First-principles data

Compound & Space group & Case & Functional & Remark & Conduction band minimum below the vacuum level [eV] \\
\hline
CuC5N2H5I & P-1 & (121) surface, ending in I over H and 2 H, from the bulk band edges & HSE & - & 4.13 \\
CrF6In3(11-20) surface & R-3 & top layer In, then In, 4 F, In and F, from the bulk band edges & r²SCAN+U & - & 2.97 \\
Mg2NiO8Ta2(001) surface & C2/c & top layer O, then 2 O, from the bulk band edges & HSE & - & 2.95 \\
K6MgO4(21-30) surface & P63mc & top layer K, then K (out of KMgO), K, half a plane of O, half a plane of O, 2 K, half a plane of O, MgO (out of KMgO) and K, from the bulk band edges & r²SCAN & The ionisation energy lies outside the usual range, so it may be wrong & -0.56 \\
BiGaPd2Zr2(001) surface & I-42d & top layer half a plane of Pd, then Zr, from the bulk band edges & r²SCAN & - & 3.74 \\
Ba5(PO4)3F & P63/m & (0001) surface, ending in half a plane of Ba over 3 O, from the bulk band edges & r²SCAN & - & -0.60 \\
AlCu2GaTe4(103) surface & I-42m & top layer half a plane of Cu, then Te and Ga, from the bulk band edges & r²SCAN+rVV10 & - & 4.16 \\
AlSb3Sr3(201) surface & Cmce & top layer Sr, then Sb, Sr, Sb, Al, Sr, Sb and Sr, from the bulk band edges & HSE & - & 2.70 \\
P7Sr(001) surface & P21/c & top layer P, then Sr, from the bulk band edges & HSE & - & 3.07 \\
Cu2O5Sc2(001) surface & Pna21 & top layer half a plane of O, then Cu, from the bulk band edges & HSE & - & 3.53 \\
BiGd3O7(001) surface & P-1 & top layer half a plane of Bi, then 2 O, from the bulk band edges & HSE & - & 3.28 \\
F6InTa(110) surface & Fm-3m & top layer 2 F, then InTaF2, from the bulk band edges & r²SCAN & - & 3.39 \\
BaBeFO4P(010) surface & Cc & top layer O, then O, from the bulk band edges & HSE & - & 0.37 \\
breyite (CaSiO3) & P-1 & (011) surface, ending in O over CaO2, from the bulk band edges & r²SCAN & - & 1.63 \\
Ba5In4S7Te4(010) surface & Imm2 & top layer Te, then In, from the bulk band edges & r²SCAN+rVV10 & - & 3.81 \\
ordered GeSe1.5S0.5(20-1) surface & Cm & top layer Se, then Se and 2 Ge, from the bulk band edges & r²SCAN+rVV10 & - & 4.64 \\
NaEuAsS4 & Ama2 & (110) surface, ending in S over S and S, from the bulk band edges & r²SCAN & - & 4.36 \\
BaCr2O14P4(01-1) surface & P-1 & top layer O (out of CrO), then Cr (out of CrO) and O, from the bulk band edges & r²SCAN+U & - & 3.12 \\
Ca2V2O7 & C2/m & (010) surface, ending in Ca over 2 O, from the bulk band edges & HSE & - & 1.95 \\
pyrite-type PtP2 & Pa-3 & (111) surface, ending in 3 P over P, from the bulk band edges & r²SCAN & - & 4.38 \\
CuInSSe(101) surface & I212121 & top layer Cu, then Se, from the bulk band edges & r²SCAN & - & 4.89 \\
Al2SeTe2(010) surface & Imm2 & top layer AlTe, then Se, from the bulk band edges & r²SCAN+rVV10 & - & 3.80 \\
O7Sc3W(011) surface & C2221 & top layer 3 O, then 2 O, from the bulk band edges & r²SCAN+U & - & 3.69 \\
tetragonal Ba2Cu3O6Y(103) surface & - & top layer O, then O and O, from the bulk band edges & r²SCAN & - & 4.22 \\
F6GaInNi(0001) surface & P312 & top layer half a plane of In, then 3 F, from the bulk band edges & HSE & - & 2.13 \\
LaOS & Cmce & (311) surface, ending in O2S over La4S2, from the bulk band edges & HSE & - & 2.27 \\
NiP4O11 & P21/c & (100) surface, ending in O over P, from the bulk band edges & r²SCAN+U & - & 3.92 \\
Cu2O8Sr5(100) surface & I4/mmm & top layer SrCu2O4, then Sr2O2, from the bulk band edges & HSE & - & 3.91 \\
IrK2Na2O4(10-2) surface & P21/c & top layer K, then Na, from the bulk band edges & HSE & - & 0.96 \\
GaZr2(PO4)3 & R-3c & (10-14) surface, ending in ZrO2 over O, from the bulk band edges & r²SCAN & - & 1.66 \\
Ba2Cd(HPO4)2(H2PO4)2 & P21/c & (001) surface, ending in O (out of BaO) over 2 H, from the bulk band edges & r²SCAN & - & 3.08 \\
calcium zirconate(10-11) surface & R-3c & top layer half a plane of CaO, then O, from the bulk band edges & r²SCAN & - & 1.55 \\